{"compound": "zirconium disilicide", "space_group": "Cmcm", "system": "randomly placed Si vacancies, concentration 18% on the silicon sublattice, 11.8 per 100 sites overall", "method": "PBEsol", "closest Zr···Zr contact [Å]": 3.15, "shortest Zr–Si distance [Å]": 2.60, "closest Si···Si contact [Å]": 2.33}
{"compound": "zirconium trialuminide", "space_group": "Pm-3m", "system": "randomly placed Al vacancies, concentration 8% on the aluminum sublattice, 5.8 per 100 sites overall", "method": "PBEsol", "closest Zr···Zr contact [Å]": 3.96, "shortest Zr–Al distance [Å]": 2.79, "closest Al···Al contact [Å]": 2.75}